DFT results

r2SCAN+rVV10 run on amorphous TiO₂ with 4.1 OH/nm², reaction O-H* + MoO2Cl2 → O-MoO2Cl* + HCl at a full inhibitor layer of butanethiol (bound by BuSH + OH* → C4H9S* + H2O; 2.7 per nm²), in-plane cell area 1.46 nm² (remark: an unconfirmed saddle; one patch of a glass that a learned potential made) finished: reacting H-Cl distance at the transition state = 1.42 Å, reacting Mo-O distance at the transition state = 2.19 Å, reacting O-H distance at the transition state = 1.42 Å, reacting Mo-Cl distance at the transition state = 3.22 Å
r2SCAN+rVV10 run on amorphous Al₂O₃ with 7.2 OH/nm², reaction O-H* + MoO2Cl2 → O-MoO2Cl* + HCl at a full inhibitor layer of bis(dimethylamino)dimethylsilane (bound by SiMe2(NMe2)2 + H* → SiC4H12N* + C2H7N; 1.8 per nm²), less one molecule per cell,, in-plane cell area 1.11 nm² (remark: one patch of a glass that a learned potential made; the slab has a lower form) finished: reacting H-Cl distance at the transition state = 1.50 Å, reacting Mo-O distance at the transition state = 1.91 Å, reacting O-H distance at the transition state = 1.26 Å, reacting Mo-Cl distance at the transition state = 2.96 Å
r2SCAN+rVV10 run on amorphous SiO₂ with 4.1 OH/nm², reaction O-H* + MoO2Cl2 → O-MoO2Cl* + HCl at a full inhibitor layer of pinacolborane (bound by HBpin + H* → BC6H12O2* + H2; 2.8 per nm²), less one molecule per cell,, in-plane cell area 1.45 nm² (remark: one patch of a glass that a learned potential made; the slab has a lower form) finished: reacting H-Cl distance at the transition state = 1.45 Å, reacting Mo-O distance at the transition state = 2.01 Å, reacting O-H distance at the transition state = 1.32 Å, reacting Mo-Cl distance at the transition state = 2.86 Å
r2SCAN+rVV10 run on a-Si₃N₄ with an areal density of 4.3 per nm² for NH₂ and 4.3 per nm² for NH, reaction N-H* + MoO2Cl2 → N-MoO2Cl* + HCl at a full inhibitor layer of butanoic acid (bound by nPrCOOH + NH2* → C4H7O2* + NH3; 4.3 per nm²), in-plane cell area 1.16 nm² (remark: one patch of a glass that a learned potential made; the slab has a lower form) finished: reacting H-Cl distance at the transition state = 1.46 Å, reacting Mo-N distance at the transition state = 1.98 Å, reacting N-H distance at the transition state = 1.42 Å, reacting Mo-Cl distance at the transition state = 3.17 Å
r2SCAN+rVV10 run on hydroxylated m-ZrO₂(1̄11) slab carrying 4.5 bridging OH per nm², reaction [C4H8O]H* + HfCl4 → [C4H8O]HfCl3* + HCl at a full inhibitor layer of butanal (bound by butanal + H* → C4H9O*; 3.0 per nm²), less one molecule per cell,, in-plane cell area 1.33 nm² (remark: an unconfirmed saddle) finished: reacting H-Cl distance at the transition state = 1.29 Å, reacting Hf-O distance at the transition state = 2.03 Å, reacting O-H distance at the transition state = 2.12 Å, reacting Hf-Cl distance at the transition state = 4.15 Å